CaC2-type BaO2, Na_{Ba} center, 1 of 8 replaced by vdW-DF2 => total spin magnetic moment of the cell 0.996 μ_B, maximum atom-resolved spin moment 0.096 μ_B
ordered MgS0.5Se0.5 in #160, V_{Mg}^0 center (next to 3 S and 1 Se), 32-atom simulation cell by GGA-PBEsol => total spin magnetic moment of the cell 2 μ_B, maximum atom-resolved spin moment 0.304 μ_B
FH4N-I, V_{H}^0 center (site 1 of 2), 36-atom simulation cell by GGA-PBE => total spin magnetic moment of the cell 1.001 μ_B, maximum atom-resolved spin moment 0.588 μ_B
O4SiW in #119, Al_{W} center, 1 of 4 replaced by GGA-PBE => total spin magnetic moment of the cell 1 μ_B
ordered Ga0.5Al1.5BN3 in #8, V_{Al}^0 center (site 2 of 3), 36-atom simulation cell by r²SCAN => total spin magnetic moment of the cell 3 μ_B, maximum atom-resolved spin moment 0.571 μ_B
W3MoO12 in P4mm, N substituting for O (site 5 of 6), 4.17% N by PBE+rVV10L (remark: doubtful: the moment doesn't fit the electron count, so bands are partly filled on this k-mesh) => total spin magnetic moment of the cell 0.778 μ_B, maximum atom-resolved spin moment 0.157 μ_B
O2Sn, In_{Sn} center in a sheet, x_In = 8.33% by HSE => total spin magnetic moment of the cell 1 μ_B, maximum atom-resolved spin moment 0.150 μ_B
MnS in #119, S_{i}^0 center, 32-atom simulation cell by GGA-PBE => total spin magnetic moment of the cell 0.001 μ_B, maximum atom-resolved spin moment 4.087 μ_B
ordered AlP0.75As0.25 in #160, S_{P} center (site 2 of 3), 1 of 12 replaced by PBE+D4 (remark: doubtful) => total spin magnetic moment of the cell 0.330 μ_B, maximum atom-resolved spin moment 0.067 μ_B
HfS5SeZr2 in #156, As_{Se} center, 1 of 4 replaced by vdW-DF-C09 (remark: doubtful) => total spin magnetic moment of the cell 0.479 μ_B, maximum atom-resolved spin moment 0.173 μ_B
ordered In0.5Ga0.5S0.75Se0.25 in #6, Pb_{In} center (next to 1 Ga, 2 S and 1 Se), 1 of 8 replaced by GGA-PBEsol => total spin magnetic moment of the cell 1 μ_B, maximum atom-resolved spin moment 0.235 μ_B
AgCrS2 in #160, V_{S}^0 center (6-fold site), biaxial ε_∥ = -2% on (0001), 28 atoms/cell by LAK => total spin magnetic moment of the cell 21 μ_B, maximum atom-resolved spin moment 3.074 μ_B